Calculated properties

HSE06+D3(BJ) predicts that Rb2ClBr [P4/mmm] has a theoretical band gap of 5.29 eV.
DFT-LDA gives Ge2Hf3C3Sn2 [R3m] a volume per atom of 18.5 Å³ per atom.
PW91 gives Zn2InAl3O8 [Cm] (remark: doubtful) a reciprocal of the direction-averaged inverse hole effective mass of 2.127 m_e.
r2SCAN meta-GGA gives L11 NiCu [R-3m] a DOS near EF (about ±0.2 eV) of 0.795 states/eV per atom and a mean Fermi speed of 3.748 10⁵ m/s.